Calculated properties

| compound | space group | theory | result |
|---|---|---|---|
| Cl8 Ga2 Hf1 Pb1 | P2/m | r2SCAN+rVV10 | main component Vzz of the EFG tensor at Hf -19.6 ×10²¹ V/m²; Hf quadrupolar asymmetry parameter ηQ 0.11; magnitude of CQ(Hf) 1595 MHz; highest Hf NQR frequency 341 MHz |
| La4 Ni1 O8 | Cmmm | r2SCAN+U | main component Vzz of the EFG tensor at Ni 12.3 ×10²¹ V/m²; Ni quadrupolar asymmetry parameter ηQ 0.01; magnitude of CQ(Ni) 48.2 MHz; highest Ni NQR frequency 24.1 MHz |